{"compound": "Ba2BiSbZn", "space_group": "Ima2", "system": "+2.4% biaxial strain in the (100) plane", "method": "DFT (PBE)", "unit-cell edge length a [Å]": 7.061, "b-axis lattice constant [Å]": 14.78, "lattice parameter c [Å]": 7.518, "density [g/cm3]": 5.680, "mean nearest-neighbour distance [Å]": 3.093, "minimum first-shell distance around Bi [Å]": 2.906}
{"compound": "AgCuO6Ta2", "space_group": "R32", "method": "DFT (PBEsol)", "unit-cell edge length a [Å]": 5.314, "lattice parameter c [Å]": 14.06, "density [g/cm3]": 9.118, "mean nearest-neighbour distance [Å]": 2.025, "minimum first-shell distance around Ag [Å]": 2.257, "maximum first-shell bond length around silver [Å]": 2.257}